{"formula": "NiYb", "sg": "Pnma", "case": "(010) surface, 5.8 Å film", "xc": "BEEF-vdW", "remark": "4f levels left out", "ionization energy [eV]": 3.40}
{"formula": "calcium wolframate (0 1 0)", "sg": "#13", "case": "thickness t = 11.5 Å", "xc": "HSE12+SOC", "ionization energy [eV]": 8.63}
{"formula": "SrAg₅Al₇", "sg": "#44", "xc": "r²SCAN+SOC", "remark": "doubtful: it includes the strain energy of another functional's geometry", "formation energy [eV/atom]": -0.16}
{"formula": "Ca₄Ir (0 0 1)", "sg": "#141", "case": "thickness t = 6.1 Å", "xc": "r²SCAN+SOC", "work function φ [eV]": 2.96}
{"formula": "ZrCrGe", "sg": "#189", "xc": "DFT (PBEsol)", "volume [Å3/atom]": 16.0}
{"formula": "Pb2CdSeTe2", "sg": "Imm2", "case": "(100) surface, 8.7 Å film", "xc": "DFT (r2SCAN)", "ionization energy [eV]": 4.82}
{"formula": "Pt₃Ag₂ (0001)", "sg": "#166", "case": "thickness t = 11.7 Å", "xc": "r²SCAN+SOC", "remark": "doubtful: it includes the strain energy of another functional's geometry", "surface energy γ [J m⁻²]": 1.25}
{"formula": "SrCuO₂", "sg": "#65", "xc": "GAM", "average DOS within approximately ±0.4 eV of the Fermi level [states/eV per atom]": 0.325}